With DFT (r2SCAN), we obtain for Li_Al in Al7BN8 [Cm, #8] (an ordered alloy, on the 4b site with 4 N neighbours at a mean 1.90 Å) (remark: this charge state isn't settled) a distance between Li and its nearest neighbor N in the -2 charge state of 1.94 Å and an off-center displacement of Li (charge state -2) of 0.09 Å.